1. rhombohedral KTh3As4 (R-3m), compare: mixture: BEEF-vdW E_f (BEEF-vdW) -1.170 eV atom⁻¹, standard deviation σ_BEEF of the formation energy E_f 0.169 eV atom⁻¹, ensemble error estimate for the energy with respect to the mixture of competing phases 54 meV/atom, ensemble fraction with E < E(competing-phase mixture) 50 %
2. rhombohedral Ca2Zr3S8 (R-3m): DFT-r2SCAN crystallographic density Dx 3.19 g/cm3, formation energy with respect to competing phases 8 meV/atom, cohesive energy 5.44 eV atom⁻¹
3. H3C–Si–CH2–Si–NH2 dimers at −1% strain: Quantum ESPRESSO (PBE, equivalent core) ΔBE(Si 2p, left atom) 0.69 eV, Si(2p) core-electron binding energy shift at the right atom 0.79 eV
4. GaAs with Mg impurities at 10^17.6 cm⁻³, grown at 600 °C under conditions corresponding to 0.5 on a scale from anion-poor (0) to anion-rich (1): VASP (PBEsol with hybrid band edges) log₁₀ of the hole density in cm⁻³ 17.55, supersaturation Δμ -0.105 eV
5. Ni3Zn on Co/Ni(111) at 300 °C and +2% strain: RPBE minimum exchange energy with the second layer 0.18 eV, energy change upon adsorption of CO -1.45 eV
6. rhombohedral W7Mo2Ge (R-3m): DFT-r2SCAN total magnetic moment per atom 0.00 μB per atom
7. In2O3: In2O3 with 1 N and 2 Sn added, and 2 In removed, in charge state +1, structure ca15b9: DFT-r2SCAN ΔE vs. initial structure -0.27 eV
8. rhombohedral lanthanum mononitride (R3m): DFT-HSE06 calculated smallest valence-to-conduction band separation at the same k-point 1.67 eV, crystallographic density Dx 6.84 g/cm3; vs expt.: LaN (Fm-3m): density = 6.9 g/cm³ (X-ray density)
9. orthorhombic Th2AuSi3(103) slab (Imm2): r2SCAN+rVV10 surface formation energy 1.39 J/m2
10. orthorhombic Ra2BaTiO5 (Ima2): DFT-r2SCAN total magnetic moment per atom 0.00 μB per atom
11. tetragonal SrPd2Ge2(105) slab (I4/mmm): r2SCAN+rVV10 surface formation energy 1.14 J/m2
12. threefold vacancy beside Si in HfO2, 4.8 nm on 3 nm of SiO2: VASP (HSE06 single points, Freysoldt) binding energy E_bind 0.929 eV, memory window (MW) 4.70 V, base-10 logarithm of the retention time t_ret in s 5.66, base-10 logarithm of the erase time t_erase in s -0.694
13. GaSe, doped with 10^16.65 cm⁻³ Zn, grown at 900 °C with anion share 0.8: VASP (PBEsol with hybrid band edges) solid solubility as log10(atoms/cm³) 18.41, supersaturation Δμ -0.660 eV
14. Li5Cr3O7 (P21/m): DFT-r2SCAN ΔHf -2.32 eV atom⁻¹
15. orthorhombic CrSiO5 (Cmc21): DFT-HSE06 calculated smallest valence-to-conduction band separation at the same k-point 4.21 eV
16. tetragonal Ti2W (I4/mmm): DFT-PBE ΔHf 0.04 eV atom⁻¹